* MFM capacitor at V = 0 (film: Pca21 Hf0.5Zr0.5O2 (111), both electrodes: Ru (0001)), single-domain ordered-alloy slab with 6 cation planes, hexagonal close-packed ruthenium strained to match it, abrupt contacts, P = 0 for cubic fluorite, oxygen excess of 1/4 per outermost cation at the top contact, P directed away from it: PBEsol on r2SCAN+rVV10 geometries (remark: not checked against measurements) out-of-plane internal field E_int in the film (positive if parallel to the polarization) 0.7 MV/cm
* tetragonal (P4mm) BaTiO3(001) sandwiched between RuO2-terminated SrRuO3(001) electrodes under short-circuit conditions, 9 cation planes thick, ending in BaO, cubic perovskite SrRuO3 strained to fit the film, abrupt single-domain model, polarity named as it started: PBEsol on r2SCAN+rVV10 geometries (remark: not checked against measurements; the film is so thin that its interfaces distort its middle; the film lost most of its polarization as it relaxed) out-of-plane internal field E_int in the film (positive if parallel to the polarization) -0.4 MV/cm